Compound	System	Method	Remark	Result
aqueous cleavage of the Si-H bond of Si(AsH2)(SiH3)(OH)-H (a cluster model of silicon with arsenic) by HF2⁻	3 added explicit waters, c(etchant) = 1 mol/L, along the associative path	LC-ωPBE-D3(BJ)/SMD//B3LYP-D4	this method missed its lab check	Gibbs energy of activation at 25 °C taken as the largest increase from the reactants or any preceding minimum 64.6 kJ mol⁻¹; log10(k_Eyring/s⁻¹) per bond at 25 °C with 1 mol/L etchant 1.5
CH2CH/t-WSi2(112) (Si-terminated)	-	rev-vdW-DF2	-	sum of net atomic Bader charges over the adsorbate -1.73 e; work function shift on adsorption at 1 adsorbate per 1.24 nm² -0.32 eV; highest harmonic vibrational frequency of the adsorbate 2992 1/cm
amorphous Al2O3 with 7.2 OH/nm²	reaction O-H* + GaMe3 → O-GaMe2* + CH4 (GaMe3 = trimethylgallium) at a full inhibitor layer of aniline (bound by aniline + OH* → C6H6N* + H2O; 4.5 per nm²), less one molecule per cell,, 1.11 nm² supercell, gas pressure 10 Pa	transition-state theory on optB88-vdW//r2SCAN+rVV10	not checked against measurements; one patch of a glass that a learned potential made; the slab has a lower form; with estimated vibrations	Arrhenius activation energy for desorption of the gaseous product at 250 °C 0.13 eV; common logarithm of k_des in s⁻¹ for the volatile product at 250 °C 11.2
amorphous In-Ga-Zn oxide (In:Ga:Zn = 1:1:2)	O atom (neighbours Zn at 1.86 Å (which has 3 O), Zn at 2.06 Å (5 O), Zn at 2.08 Å (4 O), Zn at 2.18 Å (4 O); 3.28 Å from the defect) at an O vacancy (charge +1; the missing O was bonded to 2 In and 2 Zn; nearest metals Zn at 2.0 Å, In at 2.1 Å, In at 2.3 Å, Zn at 2.5 Å and In at 3.2 Å)	LAK on r2SCAN geometries	not checked against measurements; a learned potential made the glass; this form is never the stable one in HSE06	¹⁷O Fermi contact term -27.1 MHz; smallest-magnitude principal value of the ¹⁷O hyperfine tensor -19.9 MHz; principal ¹⁷O hyperfine coupling constant of intermediate magnitude -20.1 MHz; ¹⁷O hyperfine coupling Azz (largest-magnitude principal value) -41.2 MHz